Mg substituting for Mn (Mg_Mn) in ilmenite-type MnNiO3 (with 12.5% magnesium) was studied in PBE (remark: not the ground state), where its net spin magnetic moment per cell equals 35 μ_B and its maximum atom-resolved spin moment equals 2.914 μ_B.

Fe substituting for Mo (Fe_Mo) in 2H-MoTe2 (+2% (0001) epitaxial strain, dopant fraction 1/8) was studied in r2SCAN+rVV10, where its net spin magnetic moment per cell equals 2 μ_B and its maximum atom-resolved spin moment equals 2.563 μ_B.

A neutral Cl-site vacancy (V_Cl) (site 3 of 3) in Mg2Cl3Br [P3m1] (24-site supercell) was studied in r2SCAN, where its net spin magnetic moment per cell equals 1 μ_B and its maximum atom-resolved spin moment equals 0.033 μ_B.

Sc substituting for Zr in CaZrO3 [P3m1] (under +2% of biaxial strain in the (0001) plane (on the ordered crystal's own axes), 1 in 6) was studied in PBE, where its net spin magnetic moment per cell equals 1 μ_B and its maximum atom-resolved spin moment equals 0.102 μ_B.